DFT results

At the r2SCAN+rVV10 level, cadmium substituting for magnesium (Cd<sub>Mg</sub>) (site 1 of 2) in Mg<sub>3</sub>HfAu<sub>4</sub> [P4/mmm] (1/12 substitution) shows a density of states within about 0.4 eV of the Fermi level of 0.432 states/eV per atom.
At the r2SCAN level, TaNbZn<sub>6</sub> [P4/mmm] shows a lattice constant a of 3.894 Å, a lattice constant c of 7.788 Å, a density of 9.365 g/cm³, a mean distance to the nearest neighbour of 2.753 Å and a mean distance from Ta to its 12 nearest neighbours of 2.753 Å.